ZnAuLa2Si2 [P-6m2] by r2SCAN meta-GGA (remark: doubtful: two programs disagree under PBEsol) → c-axis unscreened plasma energy 1.110 eV
Pd5Mn [Cmmm] by MACE-MPA-0 (machine-learned potential) (remark: without LO-TO splitting) → highest Γ-point phonon frequency 196 cm-1